First-principles data

Calculations on atomic hydrogen adsorbed on iridium (211) with boron preadsorbed at 3.7 atoms/nm² (supercell area of 1.09 nm²) with rev-vdW-DF2 yield a minimum bond length from adsorbed-species hydrogen to surface iridium of 1.79 Å.